With r²SCAN+rVV10, we obtain for the reaction [S]* + Hf(OtBu)4 → OtBu* + [S]Hf(OtBu)3* (Hf(OtBu)4 = tetrakis(tert-butoxo)hafnium) at a full inhibitor layer of butanethiol (bound by BuSH → C4H9* + S* + ½ H2; 2.7 per nm²) on pristine W(110) (supercell area of 1.48 nm²) a transition-state Bader charge of the reacting W atom of 0.42 e, a transition-state Bader charge of the reacting S atom of -1.04 e, a transition-state Bader charge of the reacting Hf atom of 2.58 e and a transition-state Bader charge of the reacting O atom of -1.18 e.